{"formula": "Zn2SeTe", "sg": "P3m1", "xc": "PBE+D3(BJ)", "harmonic mean of the directional hole effective masses [m0]": 0.196}
{"formula": "trigonal Ga₃P₂Sb", "sg": "P3m1", "xc": "MS2", "mean density of states in a window of roughly ±0.4 eV centred on EF [states/eV per atom]": 0.034}
{"formula": "hexagonal RhPd", "sg": "P-6m2", "xc": "PET-OMat-S (machine-learned potential)", "cell volume per atom [A^3/atom]": 14.7}
{"formula": "TiN", "case": "B substitutional on N (B_N), site fraction 1/16", "xc": "PBE", "remark": "doubtful: it includes the strain energy of another functional's geometry", "energy of substitution [eV]": 2.43}
{"formula": "GeCrTe3", "case": "sheet", "xc": "PBEsol", "E_vac − E_CBM [eV]": 4.58}
{"formula": "monoclinic Hf₃ZrS₄Se₄", "sg": "Pm", "xc": "PBE", "CBM effective mass [m0]": 0.45}
{"formula": "monoclinic Mg₄ZnCdO₆", "sg": "Pm", "xc": "SevenNet-l3i5+D3(BJ) (machine-learned potential)", "cell volume per atom [A^3/atom]": 10.1}
{"formula": "(010) monoclinic GeSi₂N₄ surface", "sg": "P2₁/m", "case": "t_film = 7.4 Å", "xc": "rev-vdW-DF2", "VBM depth below vacuum [eV]": 6.05}